Calculated properties

regular Sn-Al bond with added H near the interface of amorphous Al2O3 on SnO(001), in the SnO, 0.7 Å away from interface 1; HSE06+D3(BJ) (remark: one site in one model; shallow levels aren't counted; the passivant doesn't stay bonded at the defect; the defect moves or rebonds away from this site); stable charge state for E_F from E_V to E_C in SnO 1 e